DFT results

cubic Sc<sub>2</sub>MgHg [Fm-3m, cubic] | r2SCAN meta-GGA | net spin moment: 0.0 Bohr magnetons per atom
orthorhombic CeNpSe<sub>2</sub>S [Cmcm, orthorhombic] | r2SCAN+rVV10 | net spin moment: 1.0 Bohr magnetons per atom
tetragonal Rb<sub>5</sub>PdPoO<sub>2</sub> [P4/mmm, tetragonal] | r2SCAN+rVV10 | net spin moment: 0.0 Bohr magnetons per atom
cubic LiGdHgPb [F-43m, cubic] | r2SCAN meta-GGA | net spin moment: 0.0 Bohr magnetons per atom
orthorhombic Ba<sub>4</sub>Ir<sub>3</sub>O<sub>10</sub> [Cmce, orthorhombic] | r2SCAN meta-GGA | net spin moment: 0.1 Bohr magnetons per atom
RbNaReBr6 [P-31c] | r2SCAN+rVV10 | net spin moment: 0.0 Bohr magnetons per atom
LiMn3CrO8 [R3m] | r2SCAN+U | net spin moment: 0.9 Bohr magnetons per atom
monoclinic LaMn<sub>4</sub>O(BO<sub>3</sub>)<sub>3</sub> [Cm, monoclinic] | r2SCAN+U | net spin moment: 0.0 Bohr magnetons per atom